YbNi2B2C (I4/mmm) | HLE17 | density of states within about 0.4 eV of the Fermi level 0.255 states/eV per atom
ErPt (Pnma) | r2SCAN meta-GGA | computed band gap 0.0 eV
RuCrO4 (Cmmm), (100) surface, 12.6 Å film | r2SCAN meta-GGA (remark: doubtful) | net magnetic moment 0.3 μB per atom
MgTi$_3$O$_6$, slab model of the (11$\bar{2}$0) surface, about 8 Å thick, orientation given in the ordered crystal's axes, with carbon in place of the outermost oxygen | HSE06 hybrid DFT | computed band gap 1.1 eV
Sc$_4$RuPd$_2$Zn (C2/m, no. 12) | r2SCAN meta-GGA | volume 18 Å³ per atom
Ca$_3$Al$_2$P$_4$ (C2/c, no. 15), As$_\text{P}$ defect (6-fold site), substitution level 1/16 | DD-RSH-CAM | computed widest gap near the Fermi level 2.056 eV | computed gap between filled and empty levels 2.056 eV
strontium zirconium selenide (Pnma, no. 62) | N12 | computed band gap 0.2 eV
Mg$_9$InSn$_2$ (P4/mmm, no. 123), neutral Sn$_\text{i}$ defect, 24-atom cell, chemical potentials of the pure elements | optB86b-vdW (remark: doubtful: it includes the strain energy of another functional's geometry) | formation energy 2.0 eV
InGa$_4$BP$_6$ (P3m1, no. 156), Ge$_\text{P}$ defect (site 5 of 6), substitution level 1/24 | HSE06 hybrid DFT (remark: doubtful) | computed widest gap near the Fermi level 0.678 eV
HfTi2N3 (P4/nmm), O substituting for N (next to 6 Ti), 1 in 24 | SevenNet-l3i5 (machine-learned potential) | substitution energy -1.5 eV
Nb8Au (I4/mmm), (110) surface, 13.7 Å film | MACE-MPA-0 (machine-learned potential) | surface energy 2.3 J/m²
CaMgAg5 (I-4m2), (100) surface, 3.5 Å film | MGGAC | work function 4.2 eV